Calculated properties

With transition-state theory on rev-vdW-DF2//r2SCAN+rVV10, we obtain for (cyclopentadienyl)tris(dimethylamido)zirconium adsorbed on bare TiN(100) surface (1.16 nm² supercell, gas pressure 10 Pa) (remark: not checked against measurements; crowded by its periodic images) a log10 of the equilibrium site occupancy (fraction of sites) by the intact molecule at 250 °C, neglecting reactions of -1.7. With transition-state theory on optB88-vdW//r2SCAN+rVV10, we obtain for bis(ethylcyclopentadienyl)ruthenium adsorbed on a full inhibitor layer of acetone (bound by acetone → C3H5O* + ½ H2; 4.4 per nm²), less one molecule per cell, on clean Ru(0001) surface (1.57 nm² supercell, gas pressure 10 Pa) (remark: not checked against measurements; with estimated vibrations) a log10 of the equilibrium site occupancy (fraction of sites) by the intact molecule at 250 °C, neglecting reactions of -2.0. Calculations on trichloro(cyclopentadienyl)hafnium adsorbed on a full inhibitor layer of aniline (bound by aniline → C6H6N* + ½ H2; 2.7 per nm²) on clean W(110) surface (1.48 nm² supercell, gas pressure 10 Pa) with transition-state theory on rev-vdW-DF2//r2SCAN+rVV10 (remark: not checked against measurements; with estimated vibrations) yield a log10 of the equilibrium site occupancy (fraction of sites) by the intact molecule at 250 °C, neglecting reactions of -8.4. Calculations on tricarbonyl(2,3-dimethylbutadiene)ruthenium adsorbed on chlorinated (-111) surface of monoclinic HfO2 with terminal and bridging Cl coverages of 2.3 and 6.9 nm⁻², respectively (1.31 nm² supercell, gas pressure 10 Pa) with transition-state theory on HSE06-D3(BJ)//r2SCAN+rVV10 (remark: not checked against measurements; includes the strain of a crowded layer) yield a log10 of the equilibrium site occupancy (fraction of sites) by the intact molecule at 250 °C, neglecting reactions of -7.9. Calculations on bis(ethylcyclopentadienyl)ruthenium adsorbed on a full inhibitor layer of aniline (bound by aniline → C6H6N* + H*; 1.4 per nm²) on dried amorphous SiO2, with strained, exposed Si and 1.4 free OH per nm² (1.45 nm² cell, gas at 10 Pa) with transition-state theory on r2SCAN+rVV10 (remark: not checked against measurements; one patch of a glass that a learned potential made; the slab has a lower form; with estimated vibrations) yield a log10 of the equilibrium site occupancy (fraction of sites) by the intact molecule at 250 °C, neglecting reactions of -5.9. With transition-state theory on rev-vdW-DF2//r2SCAN+rVV10, we obtain for MoCl5 adsorbed on a full inhibitor layer of butanethiol (bound by BuSH → C4H9S* + ½ H2; 5.6 per nm²), less one molecule per cell, on bare Cu(110) (1.08 nm² cell, gas at 10 Pa) (remark: not checked against measurements; it binds more strongly between the inhibitors; the adsorbed precursor is ionized, so this holds only at about one per cell; with estimated vibrations) a log10 of the equilibrium site occupancy (fraction of sites) by the intact molecule at 400 °C, neglecting reactions of -4.8. With transition-state theory on r2SCAN+rVV10, we obtain for MoO2Cl2 adsorbed on Mo(110) with a (2×1) overlayer of 0.5 ML O in threefold hollow sites (1.12 nm² supercell, gas pressure 10 Pa) (remark: not checked against measurements; a bond of the adsorbed molecule is much longer than in the gas) a log10 of the equilibrium site occupancy (fraction of sites) by the intact molecule at 250 °C, neglecting reactions of 0.0.